Computed values

Within HSE06, a defect pair of substitutional lanthanum on the hafnium site and substitutional carbon on the oxygen site in monoclinic hafnium oxide (O site type: 3 × Hf at mean 2.08 Å, spin polarization 0 μB at q = +3 and 1 μB at q = +2) (remark: it has rearranged away from the named sites; the host also self-traps holes; such energies were too low in their lab check) is found to have a vertical emission energy for radiative hole capture at charge state +2 of 1.53 eV and a vertical valence-band-to-defect transition energy, initial charge +3 of 4.35 eV.